Calculated properties

rigid-ion Morse (force field) predicts that MgZn4O5 (space group No. 12) (biaxial ε∥ = -0.5%, (001) plane) has a mean atomic volume of 9.1 Å3/atom. DFT-PBE gives KFeCr2O8 (space group No. 12) a mean atomic volume of 16.1 Å3/atom.